Calculated properties

Ba$_{2}$InGe$_{2}$ (C2/m, monoclinic) was studied in r2SCAN, where its unscreened Drude plasma energy equals 1.98 eV, its minimum unscreened ħω_p over polarizations equals 1.84 eV, its first (lowest) plasmon energy equals 10.64 eV, its opaque-surface solar absorptance α$_{sol}$ equals 57 %, its T$_{lum}$ (film thickness 10 nm) equals 30 % and its hyperbolic bandwidth equals 0.00 eV.
Within r2SCAN+rVV10, CdBiSb (C2, monoclinic) is found to have an unscreened Drude plasma energy of 1.74 eV, a minimum unscreened ħω_p over polarizations of 0.84 eV, a first (lowest) plasmon energy of 12.14 eV, a plasmonic quality factor −ε$_{1}$/ε$_{2}$ at 633 nm of 0.10, an opaque-surface solar absorptance α$_{sol}$ of 34 % and a T$_{lum}$ (film thickness 10 nm) of 12 %.
Ni7AlP2 (I4/mmm) was studied in r2SCAN, where its unscreened Drude plasma energy equals 4.10 eV, its minimum unscreened ħω_p over polarizations equals 3.84 eV, its first (lowest) plasmon energy equals 20.99 eV, its plasmonic quality factor −ε$_{1}$/ε$_{2}$ at 633 nm equals 0.38, its opaque-surface solar absorptance α$_{sol}$ equals 38 % and its T$_{lum}$ (film thickness 10 nm) equals 26 %.
Within r2SCAN, MoNiPt$_{2}$ (Pmmm, orthorhombic) is found to have an unscreened Drude plasma energy of 6.10 eV, a minimum unscreened ħω_p over polarizations of 5.02 eV, a first (lowest) plasmon energy of 19.56 eV, a plasmonic quality factor −ε$_{1}$/ε$_{2}$ at 633 nm of 0.05, an opaque-surface solar absorptance α$_{sol}$ of 31 % and a T$_{lum}$ (film thickness 10 nm) of 8 %.
BaNiPdGe$_{2}$ (I$\bar{4}$m2, tetragonal) was studied in r2SCAN, where its unscreened Drude plasma energy equals 4.63 eV, its minimum unscreened ħω_p over polarizations equals 3.41 eV, its first (lowest) plasmon energy equals 11.91 eV, its plasmonic quality factor −ε$_{1}$/ε$_{2}$ at 633 nm equals 0.49, its opaque-surface solar absorptance α$_{sol}$ equals 45 % and its T$_{lum}$ (film thickness 10 nm) equals 43 %.
Within r2SCAN, Sc$_{2}$RhCuIn$_{4}$ (Amm2, orthorhombic) is found to have an unscreened Drude plasma energy of 3.54 eV, a minimum unscreened ħω_p over polarizations of 2.64 eV, a first (lowest) plasmon energy of 12.70 eV, a plasmonic quality factor −ε$_{1}$/ε$_{2}$ at 633 nm of 0.06, an opaque-surface solar absorptance α$_{sol}$ of 44 % and a T$_{lum}$ (film thickness 10 nm) of 28 %.
Within r2SCAN, ScIr$_{2}$Ga$_{4}$ (R$\bar{3}$m, rhombohedral) is found to have an unscreened Drude plasma energy of 5.72 eV, a minimum unscreened ħω_p over polarizations of 3.93 eV, a first (lowest) plasmon energy of 18.50 eV, an opaque-surface solar absorptance α$_{sol}$ of 43 %, a T$_{lum}$ (film thickness 10 nm) of 31 % and a hyperbolic bandwidth of 0.00 eV.
Y5ScAl4 (P4/mmm) was studied in r2SCAN, where its unscreened Drude plasma energy equals 2.71 eV, its minimum unscreened ħω_p over polarizations equals 1.83 eV, its first (lowest) plasmon energy equals 13.25 eV, its plasmonic quality factor −ε$_{1}$/ε$_{2}$ at 633 nm equals 0.07, its opaque-surface solar absorptance α$_{sol}$ equals 43 % and its T$_{lum}$ (film thickness 10 nm) equals 19 %.
Fe5Pt4 (I4/mmm) was studied in r2SCAN, where its unscreened Drude plasma energy equals 5.21 eV, its minimum unscreened ħω_p over polarizations equals 4.87 eV, its plasmonic quality factor −ε$_{1}$/ε$_{2}$ at 633 nm equals 0.07, its opaque-surface solar absorptance α$_{sol}$ equals 38 %, its T$_{lum}$ (film thickness 10 nm) equals 17 % and its hyperbolic bandwidth equals 0.00 eV.
Within r2SCAN, AuSn (Fm-3m) is found to have an unscreened Drude plasma energy of 10.28 eV, a first (lowest) plasmon energy of 10.42 eV, a plasmonic quality factor −ε$_{1}$/ε$_{2}$ at 633 nm of 0.93, an opaque-surface solar absorptance α$_{sol}$ of 14 %, a T$_{lum}$ (film thickness 10 nm) of 14 % and an average interband ε₂ between 800 and 2500 nm of 16.
Within r2SCAN, SrAu$_{2}$ZnSi (I$\bar{4}$m2, tetragonal) is found to have an unscreened Drude plasma energy of 4.86 eV, a minimum unscreened ħω_p over polarizations of 3.84 eV, a first (lowest) plasmon energy of 12.24 eV, a plasmonic quality factor −ε$_{1}$/ε$_{2}$ at 633 nm of 0.12, an opaque-surface solar absorptance α$_{sol}$ of 38 % and a T$_{lum}$ (film thickness 10 nm) of 18 %.
Within r2SCAN, ZrRuSi (P$\bar{6}$2m, hexagonal) is found to have an unscreened Drude plasma energy of 4.05 eV, a minimum unscreened ħω_p over polarizations of 2.13 eV, a first (lowest) plasmon energy of 20.11 eV, an opaque-surface solar absorptance α$_{sol}$ of 45 %, a T$_{lum}$ (film thickness 10 nm) of 17 % and a hyperbolic bandwidth of 0.64 eV.